Calculated properties

Task: estimate the PET-OMAD-S (machine-learned potential) result for AuInSn₂ [P3̄m1].
Answer: bulk modulus K 47 GPa

Experimentally, Ru (P63/mmc) has a bulk modulus of 320.8 GPa (300 K).
Q: What does DFT (r2SCAN) give for ruthenium [Fm3̄m]?
A: The bulk modulus K is 335 GPa.